1. Co11Ru (#25): PBE volume 11.2 Å³/atom